First-principles data

With PET-OMat-S (machine-learned potential), we obtain for Sn2GaNi4Sb [I4/mmm, No. 139] (remark: without LO-TO splitting) an ω_max(Γ) of 228 cm^-1.